compound, space group, case, method, remark, isotropic ²⁹Si hyperfine coupling a [MHz], axial ²⁹Si hyperfine coupling b (A∥ = a + 2b) [MHz]
4H-SiC, "P63mc, no. 186", "S_C–O_C, 4H polytype, charge +1, spin 1/2, on the hexagonal site of C and the hexagonal site of C, about C1 symmetry, nucleus: Si with 1 O at 1.87 Å, 2 C at 1.88 to 1.89 Å, 1 Si at 2.39 Å and 1 S at 2.48 Å, 3.1 Å from the atom with the most spin", r2SCAN on HSE06 geometries, "probably depends on the cell's size; sensitive to the k-mesh; rough, as it's sensitive to the k-mesh; the isotropic part lacks core polarization", -42.3, -5.93
diamond cubic Si, Fd-3m, "Zn on Si's site next to interstitial Co, charge 0, spin 1/2, about Cs symmetry, nucleus: Si with 3 Si at 2.33 to 2.37 Å, 1 Zn at 2.44 Å and 1 Co at 2.64 Å, 2.64 Å from the atom with the most spin, mean of 2 alike", DD-PBE0 on HSE06 geometries, the ground state is unsure; may be spin-contaminated; the isotropic part lacks core polarization, -37.3, 2.81